RhGa3 (No. 221) by DFT-r2SCAN (remark: doubtful) -> mean Fermi velocity 4.720 10⁵ m/s
marcasite-type FeSe2 (Pnnm) by DFT-PBEsol (remark: without LO-TO splitting) -> highest zone-center phonon 327 cm⁻¹
ordered Mg0.5Zn0.5O (No. 160), +0.75% uniaxial strain along [11-20] by DFT-PBEsol -> shear modulus (Hill average) 42.09 GPa, Young's modulus (Hill average) 114.1 GPa, energy relative to the unstrained cell 0.165 meV/atom, uniaxial stress, positive in tension 0.852 GPa, Poisson's ratio (Hill average) 0.355
ordered Hf0.5Ti0.5N (No. 123), 1 + 1 superlattice by DFT-PBE -> resistivity times mean free path, ρλ (along c) 6.221 10⁻¹⁶ Ω m²
PtAl (I41/amd) by DFT-PBEsol -> volume 14 Å³ per atom
MoPt (No. 51), +1.5% biaxial strain in the (010) plane by DFT-PBEsol -> density of states within about 0.2 eV of the Fermi level 0.704 states/eV per atom, mean Fermi velocity 3.947 10⁵ m/s, Drude plasma energy (mean over directions) 5.124 eV, resistivity times mean free path, ρλ (mean over directions) 9.302 10⁻¹⁶ Ω m², energy relative to the unstrained cell 13.13 meV/atom, mean in-plane stress, positive in tension 9.207 GPa
VW2MoC4 (No. 25) by DFT-r2SCAN -> volume 10 Å³ per atom
Ti2AlB6 (No. 166) by PET-OMAD-S (machine-learned potential) -> bulk modulus 228 GPa